Calculated properties

* otherwise H-covered Si(001)-2×1 at ε∥ = +1.5%, reaction Cl* + H* → HCl(g) (recombinative desorption) at the two atoms of one dimer (Si-Cl and Si-H), 2.44 nm² supercell: RPBE//r2SCAN+rVV10 (remark: r2SCAN+rVV10 missed its lab check on barriers; a bare dimer is flat rather than buckled in some state; no saddle was found; on this stretched face a flat dimer may be lower) activation barrier 2.52 eV
* amorphous SiO2 with 4.1 OH per nm², reaction nPrCOOH → C4H7O2* + H* (by O-H scission, opening one of the surface's Si-O bonds; nPrCOOH = butanoic acid), 1.45 nm² cell: r2SCAN+rVV10 (remark: this method missed its lab check on barriers; one patch of a glass that a learned potential made; the slab has a lower form) activation barrier (from the adsorbed state) 1.16 eV, transition-state energy (relative to the separated reactants) -0.17 eV